Computed values

We ran HSE06 on Na2CdBr2Cl2 [Cmmm, orthorhombic] and found that its calculated band gap is 4.4 eV.
We ran r2SCAN on Ti4Ir3 [P-1] and found that its calculated band gap is 0.0 eV.